DFT results

Within HSEsol, a pair made of an interstitial H atom and a substitutional In impurity at the Hf site in monoclinic HfO₂ (P2₁/c) (in its lowest form at each charge) (remark: not checked against measurements) is found to have a relaxation volume in charge state +1 with the Fermi level at the valence band maximum of 3.8 Å3 and a relaxation volume (charge state +1, electron reservoir at the CBM) of 5.6 Å3.